Calculated properties

low-density amorphous SiO₂, one H2 molecule, at the saddle point of the hop through one cell's limiting aperture, a ring window of 8 Si and 8 O atoms, centered 2.79 Å from the closest atom of the undeformed glass, nearest contact H–O 2.58 Å by r2SCAN+rVV10 (remark: the glass is a bond-switching model) -> highest harmonic frequency of the guest (host atoms fixed) 4390 cm⁻¹, 2nd highest guest harmonic frequency in the frozen-host approximation 350 cm⁻¹, 3rd highest guest harmonic frequency in the frozen-host approximation 240 cm⁻¹, 4th highest harmonic eigenfrequency of the guest with the glass immobilised 190 cm⁻¹